First-principles data

crystal & space group & system & theory & ionisation energy [eV] \\
\hline
cubic Mg$_2$Ti$_3$Se$_8$ (100) & P2$_1$3, No. 198 & - & r2SCAN+rVV10 & 6.2 \\
AlNbO3 & P-62m & (10-12) surface & r2SCAN & 4.0 \\
CeThO4 & I41/amd & (112) surface & r2SCAN & 6.3 \\
tetragonal AgIn$_3$As$_2$Se$_2$ (001) & P$\bar{4}$m2, No. 115 & - & r2SCAN+rVV10 & 5.8 \\